{"formula": "ordered NaBr0.75Cl0.25", "sg": "#221", "xc": "DFT (r2SCAN)", "conduction-band effective mass [m0]": 0.35}
{"formula": "ordered WSe1.25Te0.75", "sg": "#156", "xc": "RPBE", "conduction-band effective mass [m0]": 0.47}
{"formula": "AuKNa2O2", "sg": "#44", "xc": "DFT (PBE)", "remark": "doubtful: the gap is so narrow that the bands may be inverted", "conduction-band effective mass [m0]": 0.34}
{"formula": "Bi2Ge2S2Te3", "sg": "#8", "xc": "DFT (PBE)", "remark": "doubtful", "conduction-band effective mass [m0]": 0.20}
{"formula": "NaBiTi2O6", "sg": "P4mm", "xc": "GLLB-SC", "remark": "doubtful", "conduction-band effective mass [m0]": 1.00}
{"formula": "CdZn2In2O6", "sg": "R3m", "xc": "DFT (PBE)", "conduction-band effective mass [m0]": 0.11}
{"formula": "N8SiZr5", "sg": "#216", "xc": "r2SCAN+rVV10", "conduction-band effective mass [m0]": 0.31}
{"formula": "brownmillerite In2O5Sr2", "case": "-0.8% uniaxial strain along [100]", "xc": "TPSS", "conduction-band effective mass [m0]": 0.30}
{"formula": "InScO3", "sg": "P63/mmc", "case": "-0.75% biaxial strain in the (0001) plane", "xc": "DFT (PBEsol)", "conduction-band effective mass [m0]": 0.30}
{"formula": "ordered Ge0.5Si2.5N4", "sg": "#6", "xc": "PBE+D3(BJ)", "conduction-band effective mass [m0]": 0.52}
{"formula": "Zn2InScO5", "sg": "P63/mmc", "xc": "DFT (PBEsol)", "conduction-band effective mass [m0]": 0.24}
{"formula": "BSb", "sg": "#216", "xc": "DFT (PBEsol)", "conduction-band effective mass [m0]": 0.31}
{"formula": "MgCrO4", "sg": "I41/amd", "xc": "RPBE", "remark": "doubtful", "conduction-band effective mass [m0]": 2.32}
{"formula": "Zn2SnSiO6", "sg": "R3", "xc": "PW91", "conduction-band effective mass [m0]": 0.27}
{"formula": "ordered Ge0.625Si0.375", "sg": "#160", "xc": "LAK", "conduction-band effective mass [m0]": 0.19}
{"formula": "ordered HfSn0.5Si0.5O4", "sg": "#119", "case": "+1% biaxial strain in the (100) plane", "xc": "DFT (PBE)", "conduction-band effective mass [m0]": 0.56}